DFT results

ZrB2 in P6/mmm, AlB2-type structure, in shear on (10-10) along [0001], other stresses relaxed | PBEsol | true shear stress (at 1.4% shear strain) 3.73 GPa | true shear stress (at 3.5% shear strain) 9.28 GPa | true shear stress (at 7% shear strain) 18.2 GPa | true shear stress (at 10.5% shear strain) 26.6 GPa | true shear stress (at 14% shear strain) 34.2 GPa | true shear stress (at 17.5% shear strain) 40.7 GPa
gaseous Zr(NMe2)3⁺, cation of: tris(dimethylamido)zirconium | ωB97M-V//ωB97X-D3(BJ) | ground-state spin multiplicity 1
reaction Ni(acac)2* → Ni(CH3C(O)CC(CH3)O)(acac)* + H* on Al/Ni-terminated NiAl(110) precovered with 2.4 CH3 per nm², 1.64 nm² cell, acac: acetylacetonate | r2SCAN+rVV10//rev-vdW-DF2 (remark: the same calculation in rev-vdW-DF2 missed its lab check on clean surfaces' barriers; any barrier to entering the layer is left out) | energy of the transition state relative to the gas-phase reactant -0.24 eV
β-Ga2O3 (C2/m) with substitutional Sn_Ga at a concentration of 1.6×10²¹ cm⁻³ (4.17% of Ga sites), r2SCAN cell dimensions of the dopant-free crystal, periodic neutral dopants on 6-coordinate sites with O ligands, local point group m, spin-orbit effects excluded | HSE06 on r2SCAN geometries (remark: this method missed its lab check) | calculated change in the band gap (undoped host with as many electrons in jellium) -0.168 eV | rise of the absorption edge (undoped host with as many electrons in jellium) 1.290 eV | optical effective mass (undoped host with as many electrons in jellium) 0.450 m_e | unscreened plasma energy (undoped host with as many electrons in jellium) 2.20 eV
gas-phase reaction [FeCl3]2 → 2 FeCl3 | a collision-limit estimate on ωB97M(2)//PBE0-D3(BJ) (remark: not checked against measurements; a ground state's spin is unsure) | log10 of an upper bound on the high-pressure rate constant in s⁻¹ (200 °C) 2.3 | log10 of an upper bound on the high-pressure rate constant in s⁻¹ (300 °C) 5.4 | log10 of an upper bound on the high-pressure rate constant in s⁻¹ (400 °C) 7.5
dissociation of SiHOCH(CH2N(CH3)2)(CH3)* into dmap* and SiH* on the Ni(111) surface, dmap: 1-dimethylamino-2-propoxide | harmonic transition-state theory on rev-vdW-DF2 (remark: this method missed its lab check on barriers) | log10 of the forward rate constant in s⁻¹ (200 °C) 2.9 | log10 of the forward rate constant in s⁻¹ (300 °C) 4.7 | log10 of the forward rate constant in s⁻¹ (400 °C) 5.9 | log10 of the backward rate constant in s⁻¹ (300 °C, per site at unit coverages) 6.7
CH3CC adsorbed on Si-terminated hexagonal MoSi2(10-11) | RPBE//rev-vdW-DF2 (remark: the same calculation in rev-vdW-DF2 missed its lab check) | formation energy (against CH4(g) and H2(g)) 4.00 eV
amorphous TiO2 with 4.1 OH per nm², bis(ethylcyclopentadienyl)ruthenium adsorbed on a full inhibitor layer of ethanol (bound by EtOH + OH* → C2H5O* + H2O; 4.1 per nm²), 1.46 nm² cell | optB88-vdW//r2SCAN+rVV10 (remark: not checked against measurements; one patch of a glass that a learned potential made) | molecular adsorption energy (negative if bound) -1.00 eV
amorphous 3:1:2 indium-gallium-zinc oxide, O atom (bonded to 1 In, 1 Ga and 1 Zn; to 3 In without the defect; 3.93 Å from the defect) at interstitial H (charge -1; as a hydroxyl; nearest metals Zn at 2.2 Å, In at 2.5 Å, In at 2.7 Å, Ga at 3.3 Å and Ga at 3.3 Å) | HSE06 on r2SCAN geometries (remark: such values missed their lab check; a learned potential made the glass; the structure isn't a minimum in HSE06; it may ionize in a larger cell; metals trap two of the electrons, and in HSE06 such forms are almost never as stable as charge +1; includes a lasting rearrangement of the glass) | quadrupole coupling C_Q of ¹⁷O 5.20 MHz
amorphous 5:1:3 indium-gallium-zinc oxide, Zn atom (bonded to 5 O; 2.30 Å from the defect) at interstitial H (charge +1; as a hydroxyl; nearest metals Zn at 2.3 Å, In at 2.6 Å, In at 2.7 Å, In at 2.8 Å and In at 2.9 Å) | r2SCAN (remark: such values missed their lab check; a learned potential made the glass) | quadrupole coupling C_Q of ⁶⁷Zn 17.6 MHz | field-gradient asymmetry η 0.11
reaction Ru(EtCp)(dmpd)* + O* → Ru(cyclo[C(CH2CH3)CCHCHCH])(dmpd)* + OH* on Ru(10-15), dmpd: 2,4-dimethylpentadienyl | r2SCAN+rVV10//rev-vdW-DF2 (remark: the same calculation in rev-vdW-DF2 missed its lab check; the barrier may be far too high, as the path may not begin at the reactant's lowest pose) | activation barrier from the separately adsorbed reactants 1.58 eV
Si, complex of a substitutional Ag dopant and H at an interstitial site, charge -1, spin 1/2, about Cs symmetry, nucleus: Si with 3 Si at 2.31 to 2.32 Å and 1 Ag at 2.36 Å, 4.08 Å from the atom with the most spin | HSE06 (remark: not fully relaxed) | net spin on the atom (in its Voronoi cell) 0.007 electrons | net s spin on the atom (in its PAW sphere) -0.001 electrons | net p spin on the atom (in its PAW sphere) -0.001 electrons | net d spin on the atom (in its PAW sphere) 0.003 electrons
SiH3(NMe2) adsorbed on bare CoSi2(111), ending in a Si-Co-Si trilayer, coverage 0.91 per nm², reacted: split into SiC2H8N (on Co and Si) and H (on Co and Si), 1 Si-H bond opened | r2SCAN+rVV10 (remark: not checked against measurements; other products may be lower) | reactive adsorption energy from the gas (negative if exothermic) -2.77 eV
the reaction CO* → C* + O* on Ir(211) | rev-vdW-DF2 (remark: this method missed its lab check) | activation barrier from the adsorbed reactant 2.07 eV | energy of the transition state relative to the gas-phase reactant -0.38 eV
the reaction CHCNH2* → CCNH2* + H* on Ni/Si-terminated NiSi(111) | harmonic transition-state theory on optB88-vdW//rev-vdW-DF2 (remark: the same calculation in rev-vdW-DF2 missed its lab check on barriers) | log10 of the forward rate constant in s⁻¹ (200 °C) -5.5 | log10 of the forward rate constant in s⁻¹ (300 °C) -2.3 | log10 of the forward rate constant in s⁻¹ (400 °C) 0.0 | log10 of the backward rate constant in s⁻¹ (300 °C, per site at unit coverages) -0.1 | log10 of the reaction probability per collision from the gas (300 °C) 0.0
solution-phase oxidation by HO2⁻ of the Si–Sn linkage in SiH2(OH)–SnH3 (a cluster mimicking SiGeSn, with water as solvent), stepwise oxidative pathway, 1 M etchant, 3 added explicit waters | LC-ωPBE-D3(BJ)/SMD//B3LYP-D4 (remark: this method missed its lab check; the change with temperature is unreliable) | log10 of the Eyring rate per bond in s⁻¹ (80 °C, 1 mol/L of etchant) 4.7